1. HfSiO4 (I41/amd), N on O's site next to interstitial H, charge +1, spin 1/2, about C1 symmetry, nucleus: O with 1 Si at 1.64 Å and 2 Hf at 2.12 to 2.31 Å, 2.77 Å from the atom with the most spin: hybrid DFT (HSE06) (remark: this charge is never the stable one) isotropic hyperfine parameter a for ¹⁷O -5.99 MHz, ¹⁷O dipolar hyperfine coupling T (A∥ = a_iso + 2T) -4.72 MHz, Voronoi spin population of the atom 0.025 electrons, s-orbital spin population in the atom's PAW sphere 0.001 electrons, spin-up minus spin-down p occupation in the atom's PAW sphere 0.022 electrons
2. the aqueous cleavage of the Ge-H bond of Ge(SiH3)(OH)2-H (a cluster model of SiGe) by HF2⁻, 3 further explicit waters, etchant at 1 mol/L, associative path: ωB97M-V/C-PCM//B3LYP-D4 (remark: this method missed its lab check; the change with temperature is unreliable; ωB97M-V's barriers for Ge and SiGe are far above those from measured etch rates) log₁₀(k_TST/s⁻¹) per bond (80 °C, [etchant] = 1 M) -4.2
3. initial complex of AlCl3 with SiH2I2 on the gas-phase ligand-exchange pathway to AlCl2I + SiH2ClI, singlet spin state: ωB97X-D3(BJ) silicon–chlorine distance for the bond that the reaction forms 3.39 Å, Si-Cl Mayer bond order (bond formed by the reaction) 0.06
4. gas-phase reaction SnH3Ph → SnH2 + C6H6: transition-state theory on r2SCAN-D4//PBE0-D3(BJ) (remark: not checked against measurements) log10 of the high-pressure-limit rate constant in s⁻¹ at 200 °C -8.5, log10 of the high-pressure-limit rate constant in s⁻¹ at 300 °C -4.8, log10 of the high-pressure-limit rate constant in s⁻¹ at 400 °C -2.1